DFT results

Crystal & Space group & System & Theory & Remark & Result \\
\hline
GaRu2V2 & Cmcm & - & hybrid DFT (HSE06) & doubtful: it includes the strain energy of another functional's geometry & formation energy -0.52 eV atom⁻¹ \\
La2BiO2 & I4/mmm & Hf substituting for Bi, 1 in 5 & DFT (r2SCAN) & - & electronic DOS in a window of about ±0.4 eV centered on the Fermi energy 0.135 states/eV per atom \\
Mo9Pt2Ag & P2/m & neutral Pt-on-Mo antisite (site 1 of 4), 24-atom cell, from the pure elements & hybrid DFT (HSE06) & doubtful: it includes the strain energy of another functional's geometry & E_form -0.87 eV \\
Au6Co2Ga6Ni & R3 & - & DFT (r2SCAN) & - & electronic DOS in a window of about ±0.4 eV centered on the Fermi energy 0.569 states/eV per atom; energy of mixing ΔE_mix (reference states: CoAu2Ga2 and NiAu2Ga2, both in space group P3m1) 29.13 meV/atom \\
PtS9SeSn4 & Cm & substitutional Br impurity at the S site (site 9 of 9), 11.1% Br doping & r2SCAN+D3(BJ) & - & theoretical max. energy gap near EF 1.306 eV; theoretical E_gap (HOMO-LUMO) 0.000 eV \\
MgZrAg & P4/nmm & (101) surface, 12.6 Å film & HSE12 & - & WF 3.33 eV \\
RbK2SbBr6 & R3 & S substituting for Br (site 2 of 2), 1 in 18 & DFT (LDA) & doubtful: it includes the strain energy of another functional's geometry & energy of substitution 2.56 eV \\
MnV4W3 & P4/mmm & (110)-oriented surface, 8.5 Å thick & r2SCAN+rVV10 & - & WF 4.91 eV \\